First-principles data

We ran r2SCAN on lattice diffusion of In in Cu (remark: this method missed its lab check) and found that its substitutional In energy relative to the most stable In site there is 0.00 eV and its ΔE(In_Cu–V_Cu) vs. the lowest-energy In configuration there is 0.86 eV.

When In diffusion in bulk bcc Mo is calculated with r2SCAN (remark: this method missed its lab check), the substitutional In energy relative to the most stable In site there is 0.00 eV and the ΔE(In_Mo–V_Mo) vs. the lowest-energy In configuration there is 2.49 eV.

We ran PBEsol on In diffusion along the coincidence interface between Ir (111) and the O-terminated (0001) face of α-quartz SiO2 (13:4 supercell match, relative rotation 13.9°, with the strain (-0.4% and -0.4%) applied to SiO2) (remark: the same calculation in r2SCAN missed its lab check; an idealized interface) and found that its substitutional In energy relative to the most stable In site there is 0.00 eV and its ΔE(In_Ir–V_Ir) vs. the lowest-energy In configuration there is 0.38 eV.